Simulation summary

amorphous InGaZnO4 (a-InGaZnO4), O atom (bonded to 1 In, 1 Ga and 2 Zn; 2.94 Å from the defect) at interstitial H (charge -1; as H on metal; nearest metals In at 2.1 Å, In at 2.1 Å, Zn at 2.7 Å, Ga at 2.7 Å and In at 2.7 Å)
functional: LAK on r²SCAN geometries
remark: such values missed their lab check; a learned potential made the glass; usually not the lowest form at this charge; the sign means little, as η is near 1
¹⁷O quadrupole coupling C_Q (eQV_zz/h): 1.38 MHz

dissociative (e,2e) reaction of gas-phase ZnH(SH) leading to neutral Zn(SH) and the H⁺ ion
functional: PBE0-D3(BJ)//ωB97X-D3(BJ)
remark: not checked against measurements
thermochemical reaction threshold ΔE(0 K): 16.82 eV

Pca2₁ Hf0.5Zr0.5O2 with 6.25% Y on cation sites, compensated by vacancies on 1.56% of O sites, (111)-oriented film at +1% biaxial strain, single Hf15Zr15Y2O63 special quasirandom structure
functional: r²SCAN+rVV10
remark: not checked against measurements
direction-averaged clamped-strain static permittivity: 24.1
out-of-plane static dielectric constant at fixed strain: 23.1
mean optical dielectric constant: 4.81
low-frequency dielectric constant along [100], the long axis, at constant strain: 20.5
static dielectric constant along b at fixed strain: 25.4
static dielectric tensor component ε33 at fixed strain, with 3 along the polar axis c: 26.4

the gas-phase ion-pair formation e⁻ + SOF3 → SF3⁺ + O⁻ + e⁻
functional: CCSD(T)//ωB97X-D3(BJ)
remark: not checked against measurements
thermochemical reaction threshold ΔE(0 K): 10.81 eV

splitting of surface-bound MoO into adsorbed molybdenum and oxygen atoms on Mo(111)
functional: harmonic transition-state theory on rev-vdW-DF2
remark: this method missed its lab check on barriers
log10 of the forward rate coefficient in s⁻¹ at 200 °C: 3.4
log10 of the forward rate coefficient in s⁻¹ at 300 °C: 5.1
log10 of the forward rate coefficient in s⁻¹ at 400 °C: 6.3
log10 of the reverse rate constant in s⁻¹ at 300 °C, per site at unit coverages: 6.8

β-Si3N4(0001) with 6.0 surface NH2 and 6.0 surface NH species per square nanometre, reaction N-H* + Si2Cl6 → N-SiCl3* + SiHCl3 (first ligand exchange; SiCl3 = trichlorosilyl), 1.50 nm² surface cell
functional: transition-state theory on rev-vdW-DF2//r²SCAN+rVV10
remark: r2SCAN+rVV10 missed its lab check on barriers; a higher saddle may lie on the way; other bonds change too
log10 k_ads→TS (k in s⁻¹) at 100 °C: -1.2
log10 k_ads→TS (k in s⁻¹) at 200 °C: 1.9
log10 k_ads→TS (k in s⁻¹) at 300 °C: 4.0
log10 k_ads→TS (k in s⁻¹) at 400 °C: 5.4

oxidative addition RhCl(CO)(g) + SiH2Cl2(g) → Rh(SiH2Cl)Cl2(CO)(g)
functional: PW6B95-D3(BJ)//ωB97X-D3(BJ)
remark: the same calculation in ωB97M-V missed its lab check on activation energies; a lower saddle may exist
ΔHTS (298 K, singlet, step 2 of 2, vs. separated reactants): -70.1 kJ mol⁻¹

the reaction CH3C(CH3)OH* → CH3C(CH2)OH* + H* on Ni(111)
functional: rev-vdW-DF2
d(C–H) at the transition state for the bond being cleaved: 1.48 angstrom
magnitude of the imaginary frequency at the transition state in the rigid-slab approximation: 946 1/cm
net Bader charge of the adsorbate at the transition state: -0.18 e
ZPE difference between transition state and initial state: -0.15 eV